First-principles data

formula, case, theory, remark, Hf(attacked)–O(leaving) distance [Å], interatomic distance from the attacked Hf center to the N of the reacting molecule [Å], distance d(N–H) between the molecule's N and the H being transferred [Å], leaving O–transferred H separation [Å]
amorphous La2Hf2O7, "reaction Hf-O + NH3 → Hf-NH2 + H-O of one molecule with one Hf-O bond, at one 2.03 Å bond picked for a low transition state, with the attacked Hf bonded to 6 O, and the leaving O to 1 Hf and 3 La at angles of 87°, 95° and 96° to the bond, in the product", r2SCAN+rVV10, a learned potential made the glass; other bonds change too; the attacked bond doesn't fully break, 2.41, 2.26, 2.35, 0.97